formula  system  theory  remark  result
clean monoclinic ZrO2(-111) surface  ligand transfer O* + SOCl2 → O-SOCl* + Cl*, which hands Cl to a top Zr atom (originally bonded to 6 O), in-plane supercell area: 1.33 nm2  r2SCAN+rVV10  the ligand ends on another atom  ΔE_ZPE for the reaction, from isolated reactants to product 0.06 eV
a-SiO2 with 4.1 OH/nm²  reaction O-H* + (O)2WCl3* → (O)3WCl2* + HCl (later ligand exchange; following O-H* + WCl5 → O-WCl4* + HCl and then O-H* + O-WCl4* → (O)2WCl3* + HCl; the grafted W is bonded to two O of the surface), 1.45 nm² simulation cell  r2SCAN+rVV10  may be largely strain; one patch of a glass that a learned potential made  ΔE_ZPE of the reaction, with the products at infinite separation -0.14 eV
amorphous HfO2 with 6.7 OH per nm²  reaction O-H* + O-Hf(C5H5)(NMe2)2* → (O)2Hf(C5H5)(NMe2)* + HNMe2 (later ligand exchange; following O-H* + HfCp(NMe2)3 → O-Hf(C5H5)(NMe2)2* + HNMe2; the grafted Hf is bonded to one O and one OH of the surface), 1.19 nm² cell  r2SCAN+rVV10  one patch of a glass that a learned potential made  ΔE_ZPE of the reaction, with the products at infinite separation 0.00 eV
Si(111):H with one H per top Si  etch step Cl(g) → Cl (on the site's own Si), with none of the surface's bonds parted (the first reaction of Cl• near the Si-Si back bond of (*Si)3SiCl), in-plane supercell area: 1.15 nm2  r2SCAN+rVV10  its electronic state is in doubt; without the halogen atom's spin-orbit coupling  ΔE_ZPE for the reaction, from isolated reactants to product 0.01 eV
H-covered Ge(110) surface, apart from the reacting sites  reaction SiCl2(g) → SiCl2* (addition to dangling bonds; the Si atom bridges the two sites) at two bonded surface atoms (bare Ge and bare Ge), 1.36 nm² simulation cell  r2SCAN+rVV10  -  change in zero-point energy from the separated reactants to the product 0.07 eV
otherwise clean Si0.5Ge0.5(001)-2×1, strained to the lattice of Si (−2.0%)  reaction PH* → P* + H* (decomposition of an adsorbed fragment; the group's H moves to a surface Si atom that is two bonds from its site) bridging the two atoms of one dimer (Si and Si), 2.36 nm² cell  r2SCAN+rVV10  one random arrangement of the alloy; the path was followed in a higher electronic state  change in zero-point energy on reaction 0.00 eV
adsorbate-free GaN(10-10)  etch step SF4(g) → F (on 1 Ga) + SF3 (on 1 Ga and 1 N) (SF4 breaking its S-F bond), lateral cell size: 0.99 nm²  r2SCAN+rVV10  -  ΔZPE_rxn (separated reactants → product) 0.00 eV
ZnF2(110)  ligand transfer F* + HCl → Cl* + HF, which hands Cl to a top Zn atom (originally bonded to 5 F), 1.65 nm² cell  r2SCAN+rVV10  -  ΔE_ZPE for the reaction, from isolated reactants to isolated products 0.04 eV
non-crystalline Si3N4  reaction Si-N + H2S → Si-SH + H-N of one molecule with one Si-N bond, for cleavage of one 1.82 Å bond selected for a low transition-state energy, where the attacked Si has 4 N neighbors and the departing N has 3 Si neighbors, with angles of 90° and 134° to the bond at that N  r2SCAN+rVV10  a learned potential made the glass; other bonds change too  ZPVE contribution to the reaction energy ΔE_r (w.r.t. the gas-phase reactant and guest-free glass) 0.19 eV
a-InGaZnO4 with 6.9 OH/nm²  reaction O-H* + O-Sn(NMe2)3* → (O)2Sn(NMe2)2* + HNMe2 (later ligand exchange; following O-H* + Sn(NMe2)4 → O-Sn(NMe2)3* + HNMe2; the grafted Sn is bonded to two O of the surface), 1.16 nm² simulation cell  r2SCAN+rVV10  one patch of a glass that a learned potential made; other bonds change too  ΔE_ZPE of the reaction, with the products at infinite separation 0.01 eV
OH-terminated anatase TiO2(001) with 4.7 terminal OH groups per nm²  reaction O-H* + SiMe3(NMe2) → O-SiMe3* + HNMe2 (first ligand exchange), 1.28 nm² simulation cell  r2SCAN+rVV10  -  change in zero-point energy from the separated reactants to the separated products 0.05 eV
Ir(111), with a quarter layer of O in fcc hollows (2×2)  reaction RuCp2 → C10H9Ru* + H* (dissociative adsorption), 1.02 nm² simulation cell  r2SCAN+rVV10  -  change in zero-point energy from the separated reactants to the product -0.14 eV
hydroxylated β-Ga2O3(010) with 5.8 terminal and 5.8 bridging OH/nm²  reaction O-H* + InMe2(dmp) → O-InMe(dmp)* + CH4 (first ligand exchange; dmp = 3-dimethylaminopropyl), 1.37 nm² simulation cell  r2SCAN+rVV10  other bonds change too  change in zero-point energy from the separated reactants to the separated products -0.02 eV
4H-SiC (11-20) surface with the remaining sites H-covered  reaction Cl* + H* → HCl(g) (recombinative desorption) at two bonded surface atoms (Si-Cl and C-H), 1.07 nm² simulation cell  r2SCAN+rVV10  -  ΔE_ZPE of the reaction, with the products at infinite separation -0.18 eV
Re(0001) with 1.0 Cl/nm² on the terrace  etch step *Re + *Cl → ReCl(g) (the Re is an adatom, and takes Cl from the terrace), in-plane supercell area: 1.05 nm2  r2SCAN+rVV10  the open-shell product is less sure  ZPE(separated products) − ZPE(reactants) -0.04 eV
fluorinated α-Al2O3(1-102), with 8.2 terminal F and 8.2 bridging F per nm²  etch step *AlF3 + HCl(g) → *AlF3-Cl + H (on 1 O) (HCl splitting its H-Cl bond), lateral cell size: 1.22 nm²  r2SCAN+rVV10  a surface atom is also pulled from its site; other bonds change too; the product isn't quite the equation's; the surface is metastable, as it has a lower form  ΔZPE_rxn (separated reactants → product) 0.16 eV